Calculated properties

We ran HSE06 on Li₁₀B₁₄O₂₅Br₂ (space group #196) and found that its calculated band gap is 7.89 eV.

We ran GW (G0W0@HSE06) on praseodymium diarsenide (space group #14) (remark: 4f levels left out) and found that its calculated band gap is 0.45 eV.

We ran r2SCAN on ZnHgNa₂F₈ (space group #2) and found that its calculated band gap is 0.35 eV.

When UTlLiSe₃ (space group #63) is calculated with r2SCAN+rVV10, the calculated band gap is 0.70 eV.

We ran HSE06 on NpRhBaS₃ (space group #11) and found that its calculated band gap is 0.00 eV.

We ran HSE06 on Fe₂Ag₂Sr₃O₅S₂ (space group #139) and found that its calculated band gap is 2.52 eV.

We ran HSE06 on C₂₂H₂₆Cl₂N₆Pd (space group #2) and found that its calculated band gap is 4.06 eV.

We ran HSE06 on CrEuTeO₆ (space group #163) and found that its calculated band gap is 1.79 eV.

When Ti5Pd4Cu (space group Pmmm) is calculated with r2SCAN, the calculated band gap is 0.00 eV.

We ran HSE06 on HfRaAs₂ (space group #166) and found that its calculated band gap is 0.00 eV.

We ran HSE06 on UMgF₆ (space group #225) and found that its calculated band gap is 3.61 eV.

We ran HSE06 on AuSbSe (space group #31) and found that its calculated band gap is 0.00 eV.